Calculated properties

| Compound | Symmetry | System | Method | Result |
|---|---|---|---|---|
| Nb4GeC2Sb | P-6m2 | - | PET-OMAD-S (machine-learned potential) | ΔHf -0.6 eV atom⁻¹ |
| Ni10PdMn | C2/m | - | MACE-MPA-0 (machine-learned potential) | volume per atom 12 Å³ per atom |
| chalcopyrite SnZnN2 | - | +1% biaxial strain in the (001) plane | M06-SX | calculated Eg (direct) 1.567 eV; ΔE vs. the undeformed cell 0.945 meV per atom; mean in-plane stress (negative in compression) 1.575 GPa |
| NiCdC2O6 | R-3 | +1% biaxial strain in the (0001) plane | DFT-PBEsol | net magnetic moment μ 0.2 μ_B/atom |